First-principles data

Task: estimate the PET-MAD-S 1.6 (machine-learned potential) result for a Ge(Ga) center (site 3 of 4) in orthorhombic ordered Ga0.875Al0.125Sb (space group Amm2) (sublattice concentration 1/14).
Answer: substitution energy 0.9 eV

Task: estimate the r²SCAN result for the (010) surface plane of orthorhombic ZnTiN2 (zinc titanium nitride) (space group Pna21) (film 16.2 angstroms in thickness).
Answer: E_surf 1.8 J/m^2

Task: estimate the r²SCAN result for the (11-20) surface plane of rhombohedral BaCoF6 (barium cobalt fluoride) (space group R-3m) (film 3.6 angstroms in thickness).
Answer: E_surf 0.3 J/m^2

Task: estimate the PET-MAD-S 1.6 (machine-learned potential) result for a Cd(Al) center in tetragonal intermetallic RuAl2 (space group I4/mmm) (sublattice concentration 1/32).
Answer: substitution energy 1.7 eV

Q: What does PET-OMAD-S+D3(BJ) (machine-learned potential) give for triclinic Ag4Bi2Sb2TeSe7 (space group P1) (middle impurity pair)?
A: The E(pair) − E(isolated defects) is 0.027 eV.

Q: What does HSE06 give for N substituting for C in YMn2Al2C (space group P4/mmm) (1 in 4) (remark: doubtful)?
A: The substitution energy is -2.7 eV.

Q: What does OFR2 give for a Sn(Te)⁰ center (3-fold site) in monoclinic SnGe4Se3Te2 (space group Cm) (supercell size: 30 atoms, reference: pure elements) (remark: doubtful: it includes the strain energy of another functional's geometry)?
A: The defect formation enthalpy ΔHf is 1.2 eV.

Q: What does PBEsol+DMFT give for a V(Fe)⁰ center in orthorhombic intermetallic Sc5Fe2Cu (space group Fmmm) (periodic cell with 32 atoms)?
A: The max. long-lived d moment (PM state) is 0.366 μ_B and the largest instantaneous d-shell moment m_inst is 1.804 μ_B.

Task: estimate the PBEsol result for HfW2MoSi7As (space group Amm2) (middle pair).
Answer: average DOS within approximately ±0.4 eV of the Fermi level 0.273 states/eV per atom

Q: What does PBEsol give for a V(Zn)⁰ center (next to 2 Rh and 10 Zn) in cubic intermetallic RhZn7 (space group Fm-3m) (periodic cell with 32 atoms)?
A: The average DOS within approximately ±0.4 eV of the Fermi level is 0.360 states/eV per atom.

Q: What does r²SCAN give for the (110) surface plane of cubic intermetallic MoFe2Al (space group Fm-3m) (film 4.1 angstroms in thickness) (remark: not the ground state; doubtful: it includes the strain energy of another functional's geometry)?
A: The E_surf is 2.3 J/m^2.

Q: What does r²SCAN give for an Y(Pd) center (site 1 of 3) in tetragonal PdSe (palladium selenide) (space group P42/m) (sublattice concentration 1/16)?
A: The average DOS within approximately ±0.4 eV of the Fermi level is 0.195 states/eV per atom.